Calculated properties

Q: What does PBEsol give for P on the Se site (P$_\text{Se}$) in Zn$_{3}$MgSe$_{4}$ [#215] (1 in every 16 substituted)?
A: The substitution energy is 2.1 eV.

Task: estimate the r2SCAN result for the (11-20) surface of TiS [P63/mmc] (11.2 Å film).
Answer: work function 3.7 eV

Task: estimate the HSEsol result for a two-dimensional crystal of GeAs$_{2}$ [#55] (thickness 1 layer).
Answer: calculated smallest direct gap 1.782 eV
When bulk GeAs2 (orthorhombic GeAs2 type, Pbam) is measured, the band gap is 1.06 eV.

Q: What does MACE-MPA-0 (machine-learned potential) give for the (101) surface plane of Cu$_{4}$Ag$_{5}$ [#139] (11.3 Å thin film)?
A: The surface energy is 1.0 J/m2.

Q: What does PET-OMat-S (machine-learned potential) give for Ti2RhNiSb2 [R3m] (remark: without LO-TO splitting)?
A: The highest zone-center phonon is 241 cm-1.

Task: estimate the HISS result for the (10$\bar{1}$0) surface plane of Cu$_{3}$Ti [#194] (9.2 Å thin film) (remark: doubtful: it includes the strain energy of another functional's geometry).
Answer: surface energy 1.6 J/m2

Q: What does LDA give for the (110) surface plane of ZrSc$_{3}$ [#123] (4.5 Å thin film)?
A: The work function is 2.6 eV.

Task: estimate the r2SCAN result for the (100) surface of LaRh2B2N [I4/mmm] (7.7 Å film).
Answer: mean distance to the nearest neighbour 1.884 Å, distance between the film's outermost nuclei 5.750 Å and shortest distance between two atoms 1.406 Å

Q: What does HSE06 give for Cd on the Al site (Cd$_\text{Al}$) in Al$_{2}$GaC [#194] (1 in every 36 substituted)?
A: The density of states within about 0.4 eV of the Fermi level is 0.172 states/eV per atom.

Task: estimate the r2SCAN result for Pt on the Pd site (Pt$_\text{Pd}$) in Ni$_{3}$PdGeSi [#156] (1 in every 6 substituted).
Answer: density of states within about 0.4 eV of the Fermi level 0.483 states/eV per atom

Q: What does PBEsol give for Al on the Pt site (Al$_\text{Pt}$) in PdPt$_{6}$CaSr$_{2}$B$_{2}$ [#12] (1 in every 18 substituted)?
A: The density of states within about 0.4 eV of the Fermi level is 0.309 states/eV per atom.

Q: What does PBEsol give for the (010) surface of MgPb3S3Se [Cm] (6.1 Å film)?
A: The ionization potential is 4.6 eV.

Q: What does vdW-DF2 give for Y on the La site (Y$_\text{La}$) in Al$_{3}$ZnPd$_{4}$La$_{2}$ [#21] (1 in every 8 substituted) (remark: doubtful: it includes the strain energy of another functional's geometry)?
A: The substitution energy is 0.3 eV.

Q: What does MACE-MPA-0 (machine-learned potential) give for neutral antisite Hf on the Ir sublattice (Hf$_\text{Ir}$) (site 2 of 4) in Ir$_{9}$HfSc$_{2}$ [#123] (24-atom supercell, referenced to the pure elements)?
A: The formation energy is -0.6 eV.

Task: estimate the rMS-RPBEl result for Nb on the Ti site (Nb$_\text{Ti}$) in L12 Ir$_{3}$Ti (1 in every 8 substituted).
Answer: substitution energy 0.3 eV

Q: What does r2SCAN give for Ce on the Ta site (Ce$_\text{Ta}$) in AlB2-type TaB$_{2}$ (12.5% Ce substitution)?
A: The lattice constant a is 3.110 Å, the lattice constant c is 3.417 Å, the mean distance from the doped site to its 12 nearest neighbours is 2.535 Å and the change in volume per atom is 4.708 %.

Q: What does GAM give for the (11$\bar{2}$0) surface plane of CdCN$_{2}$ [#166] (12.3 Å thin film)?
A: The calculated band gap is 2.2 eV.

Q: What does rVV10 give for a two-dimensional crystal of ZrBrCl [#160] (thickness 1 layer) (remark: doubtful)?
A: The ionization potential is 4.3 eV.

Task: estimate the MACE-MPA-0 (machine-learned potential) result for neutral antisite Ga on the In sublattice (Ga$_\text{In}$) in Ga$_{4}$InBP$_{6}$ [#156] (48-atom supercell, referenced to the pure elements).
Answer: formation energy -0.8 eV

Task: estimate the HISS result for AuRu$_{2}$Y$_{3}$ [#123].
Answer: calculated band gap 0.0 eV

Task: estimate the MS0 result for Sc$_{5}$Sb$_{3}$PSe [#8] (remark: doubtful: it includes the strain energy of another functional's geometry).
Answer: energy of mixing from Sc5Sb4Se and Sc5P4Se in the I4/m structure 31.69 meV/atom

Q: What does r2SCAN give for the (001) surface plane of KGeTe$_{3}$ [#2] (6.5 Å thin film)?
A: The calculated band gap is 0.4 eV.

Q: What does PBEsol give for Ti on the Al site (Ti$_\text{Al}$) in chalcopyrite AlAgTe$_{2}$ (25% Ti substitution)?
A: The net spin moment of the cell is 1 μB and the largest spin moment on one atom is 0.855 μB.

Task: estimate the PBEsol result for In on the Zn site (In$_\text{Zn}$) in ZnLiRbO$_{2}$ [#12] (1 in every 6 substituted).
Answer: substitution energy 1.4 eV

Q: What does MN15-L give for neutral antisite Ni on the Sn sublattice (Ni$_\text{Sn}$) (site 2 of 2) in Sn$_{2}$Ag$_{3}$Ni$_{3}$ [#25] (simulation box of 32 atoms)?
A: The density of states within about 0.4 eV of the Fermi level is 0.657 states/eV per atom.

Q: What does PBEsol give for Ga$_{2}$La$_{2}$Te$_{2}$SeS [#6]?
A: The bulk modulus is 57 GPa.

Task: estimate the HSE06 result for In on the Mg site (In$_\text{Mg}$) (site 1 of 2) in AgPt$_{12}$Mg$_{3}$ [#123] (1 in every 6 substituted).
Answer: density of states within about 0.4 eV of the Fermi level 0.611 states/eV per atom

Q: What does MACE-MPA-0+D3(BJ) (machine-learned potential) give for WMoSSe3 [P21/m]?
A: The volume is 20 Å³/atom.

Task: estimate the SevenNet-l3i5 (machine-learned potential) result for Nb4CoPt3Ge4 [Pm].
Answer: bulk modulus 191 GPa

Q: What does BEEF-vdW give for Zn$_{3}$AuAgRh [#139]?
A: The volume is 16 Å³/atom.

Q: What does HSE06 give for Ga$_{2}$Pt$_{2}$ScSr [#164]?
A: The calculated band gap is 0.0 eV.

Task: estimate the MACE-MPA-0 (machine-learned potential) result for the (001) surface plane of Mn$_{4}$CaGe$_{6}$ [#121] (13.1 Å thin film).
Answer: surface energy 1.2 J/m2